DFT results

According to HSE06+D3, LiCaP in Pnma has a net magnetic moment of 0.0 μB/atom. At the r2SCAN+rVV10 level, LuHf2Nb3In2 in P4/mmm shows a net magnetic moment of 0.0 μB/atom. At the r2SCAN+rVV10 level, monoclinic BeV₂O₆ in No. 5 shows a net magnetic moment of 0.0 μB/atom. According to r2SCAN, tetragonal RaBaCu₄As₄ in No. 123 has a net magnetic moment of 0.0 μB/atom. At the r2SCAN+rVV10 level, Ba2ZrN2Cl2 in I4/mmm shows a net magnetic moment of 0.0 μB/atom. According to r2SCAN+rVV10, monoclinic Tl₂LaI₅ in No. 11 has a net magnetic moment of 0.0 μB/atom. At the r2SCAN+rVV10 level, Rb4(N3)3I in Im-3 shows a net magnetic moment of 0.0 μB/atom. At the r2SCAN level, Cd2PoSe in Pmn21 shows a net magnetic moment of 0.0 μB/atom. At the HSE06 level, tetragonal Ba₂ZrTiO₆ in No. 99 shows a net magnetic moment of 0.0 μB/atom. At the PBE level, tetragonal Li₄NiZnSi₂ in No. 115 shows a net magnetic moment of 0.0 μB/atom. According to r2SCAN+rVV10, Na2SrPb in P63/mmc has a net magnetic moment of 0.0 μB/atom. According to r2SCAN, ScNb4GaSi3 in P-1 has a net magnetic moment of 0.0 μB/atom. According to r2SCAN+rVV10, monoclinic KYAs₂O₇ in No. 5 has a net magnetic moment of 0.0 μB/atom. At the r2SCAN+rVV10 level, orthorhombic TaGe₂ in No. 70 shows a net magnetic moment of 0.0 μB/atom. According to r2SCAN, AcAsO4 in I41/a has a net magnetic moment of 0.0 μB/atom. According to r2SCAN, Cs2CuAuS3 in Pmma has a net magnetic moment of 0.0 μB/atom. According to r2SCAN+rVV10, orthorhombic Ag₃I₂Cl in No. 44 has a net magnetic moment of 0.0 μB/atom. According to PBE, cubic Hf₃CdC in No. 221 has a net magnetic moment of 0.0 μB/atom. According to optB86b-vdW, Bi2IrSe4Cl in C2/m has a net magnetic moment of 0.0 μB/atom. At the PBEsol level, W5SiB2 in I4/mcm shows a net magnetic moment of 0.0 μB/atom. According to vdW-DF3-opt2, tetragonal Th₂OsC₂ in No. 139 has a net magnetic moment of 0.0 μB/atom. At the r2SCAN+D4 level, SbPS4 in C2 shows a net magnetic moment of 0.0 μB/atom. According to r2SCAN, tetragonal Ca₂Pt₇AlP₃ in No. 119 has a net magnetic moment of 0.0 μB/atom. At the PBEsol level, trigonal BaSr₂Cu₆Al₃ in No. 164 shows a net magnetic moment of 0.0 μB/atom. According to HSE06+D3, BaZnBO3 in R-3m has a net magnetic moment of 0.0 μB/atom. According to r2SCAN+rVV10, hexagonal K₃MoH₉ in No. 194 has a net magnetic moment of 0.0 μB/atom. According to r2SCAN, tetragonal RbMnTe₂ in No. 119 has a net magnetic moment of 1.0 μB/atom. At the r2SCAN+rVV10 level, hexagonal RbMgSb in No. 194 shows a net magnetic moment of 0.0 μB/atom. According to r2SCAN, monoclinic RbAc₂CuTeSe₃ in No. 9 has a net magnetic moment of 0.0 μB/atom. At the r2SCAN+rVV10 level, hexagonal LiSrP in No. 187 shows a net magnetic moment of 0.0 μB/atom. At the PBEsol level, tetragonal Li₂Pd in No. 139 shows a net magnetic moment of 0.0 μB/atom. At the r2SCAN+rVV10 level, orthorhombic RuSbP in No. 31 shows a net magnetic moment of 0.0 μB/atom.